First-principles data

| Compound | System | Functional | Remark | Result |
|---|---|---|---|---|
| (1̄11) face of bare monoclinic HfO₂ | ordered monolayer of the amine C8H19N (R-NH2 → RNH2*, R = octyl), molecules packed at 2.29 per nm², 1 to a cell | r²SCAN+rVV10 on rev-vdW-DF2 geometries | not checked against measurements | grafting energy per molecule from the vapour onto the ungrafted surface (favourable when negative) -2.12 eV |
| bare Cu(100) surface | ordered monolayer of the sulfonic acid C18H38O3S (R-SO3H → RSO3* + ½ H2, R = octadecyl), molecules packed at 4.51 per nm², 2 to a cell | r²SCAN+rVV10 on rev-vdW-DF2 geometries | not checked against measurements | grafting energy per molecule from the vapour onto the ungrafted surface (favourable when negative) -3.17 eV; work function Φ of the uncoated substrate 4.65 eV |
| bare Ta(110) surface | ordered monolayer of the thiol C12H26S (R-SH → RS* + ½ H2, R = dodecyl), molecules packed at 4.35 per nm², 1 to a cell | BEEF-vdW on rev-vdW-DF2 geometries | not checked against measurements | grafting energy per molecule from the vapour onto the ungrafted surface (favourable when negative) -3.31 eV; work function Φ of the uncoated substrate 5.01 eV |
| bare α-Al2O3(0001) | ordered monolayer of the amine C10H6F17N (R-NH2 → RNH2*, R = 1H,1H,2H,2H-perfluorodecyl), 2.04 molecules per nm², 2 per cell | optB88-vdW on rev-vdW-DF2 geometries | not checked against measurements | grafting energy per molecule from the vapour onto the ungrafted surface (favourable when negative) -3.08 eV |
| bare W(110) surface | ordered monolayer of the carboxylic acid C13H26O2 (R-COOH → RCOO* + ½ H2, R = dodecyl), molecules packed at 4.72 per nm², 1 to a cell | optB88-vdW on rev-vdW-DF2 geometries | not checked against measurements | grafting energy per molecule from the vapour onto the ungrafted surface (favourable when negative) -3.61 eV |
| bare Cu2O(111) | ordered monolayer of the thiol C6HF5S (R-SH → RS* + H*, R = pentafluorophenyl, H* on a surface anion), 2.15 molecules per nm², 2 per cell | r²SCAN+rVV10 on rev-vdW-DF2 geometries | not checked against measurements; a non-stoichiometric surface may be more stable; includes a rearrangement of the surface | grafting energy per molecule from the vapour onto the ungrafted surface (favourable when negative) -2.57 eV |
| anatase-type TiO₂ with a clean exposed (101) plane | ordered monolayer of the thiol C11H22S (R-SH → RS* + H*, R = undec-10-enyl, H* on a surface anion), molecules packed at 2.58 per nm², 1 to a cell | BEEF-vdW on rev-vdW-DF2 geometries | not checked against measurements; protons moved, so the layer isn't quite the equation's product | grafting energy per molecule from the vapour onto the ungrafted surface (favourable when negative) -1.24 eV |
| bare Au(111) surface | ordered monolayer of the thiol C4H10S (R-SH → RS* + ½ H2, R = butyl), molecules packed at 3.92 per nm², 2 to a cell | optB88-vdW on rev-vdW-DF2 geometries | not checked against measurements; without the metal adatoms that real thiolates bind; without the herringbone reconstruction | grafting energy per molecule from the vapour onto the ungrafted surface (favourable when negative) -0.91 eV |
| (001) face of bare monoclinic WO₃ | ordered monolayer of the phosphonic acid C4H11O3P (R-PO(OH)2 → RPO3H* + H*, R = butyl, H* on a surface anion), molecules packed at 1.84 per nm², 1 to a cell | r²SCAN+rVV10 on rev-vdW-DF2 geometries | not checked against measurements; protons moved, so the layer isn't quite the equation's product | grafting energy per molecule from the vapour onto the ungrafted surface (favourable when negative) -2.53 eV |
| bare Mo(110) surface | ordered monolayer of the phosphonic acid C6H7O3P (R-PO(OH)2 → RPO3H* + ½ H2, R = phenyl), molecules packed at 4.09 per nm², 2 to a cell | rev-vdW-DF2 | not checked against measurements | grafting energy per molecule from the vapour onto the ungrafted surface (favourable when negative) -3.07 eV; energy change per unit area on reaction of the gas with the uncoated surface (negative if energy is released) -12.5 eV/nm²; work function Φ of the uncoated substrate 4.84 eV |
| bare Ru(0001) | ordered monolayer of the phosphonic acid C11H25O3P (R-PO(OH)2 → RPO3H* + ½ H2, R = undecyl), 4.54 molecules per nm², 2 per cell | BEEF-vdW on rev-vdW-DF2 geometries | not checked against measurements | grafting energy per molecule from the vapour onto the ungrafted surface (favourable when negative) -2.07 eV; work function Φ of the uncoated substrate 5.23 eV |
| bare TiN(100) | ordered monolayer of the phosphonic acid C6H7O3P (R-PO(OH)2 → RPO3H* + ½ H2, R = phenyl), 3.2 molecules per nm², 2 per cell | optB88-vdW on rev-vdW-DF2 geometries | not checked against measurements | grafting energy per molecule from the vapour onto the ungrafted surface (favourable when negative) -3.58 eV |
| (1̄11) face of bare monoclinic ZrO₂ | ordered monolayer of the phosphonic acid C2H7O3P (R-PO(OH)2 → RPO3H* + H*, R = ethyl, H* on a surface anion), molecules packed at 4.51 per nm², 2 to a cell | optB88-vdW on rev-vdW-DF2 geometries | not checked against measurements; a proton has passed between the heads, so the equation gives their average form | grafting energy per molecule from the vapour onto the ungrafted surface (favourable when negative) -2.94 eV |
| bare Ag(111) surface | ordered monolayer of the thiol C12H26S (R-SH → RS* + ½ H2, R = dodecyl), molecules packed at 5.56 per nm², 2 to a cell | optB88-vdW on rev-vdW-DF2 geometries | not checked against measurements; without the metal adatoms that real thiolates bind | grafting energy per molecule from the vapour onto the ungrafted surface (favourable when negative) -2.04 eV |
| Si(100)-(2×1), with one H on each dimer atom | ordered monolayer of the alkene C20H40 (Si-H* + R-CH=CH2 → Si-CH2CH2R*, R = octadecyl), 3.38 molecules per nm², 2 per cell | BEEF-vdW on rev-vdW-DF2 geometries | not checked against measurements | grafting energy per molecule from the vapour onto the ungrafted surface (favourable when negative) -2.11 eV |
| α-quartz SiO2(0001) with 9.7 geminal silanols per nm² | ordered monolayer of the aminosilane C22H49NSi (O-H* + R-SiMe2(NMe2) → O-SiMe2R* + HNMe2, R = octadecyl), 2.44 molecules per nm², 2 per cell | rev-vdW-DF2 | not checked against measurements | grafting energy per molecule from the vapour onto the ungrafted surface (favourable when negative) -1.71 eV; energy change per unit area on reaction of the gas with the uncoated surface (negative if energy is released) -4.2 eV/nm² |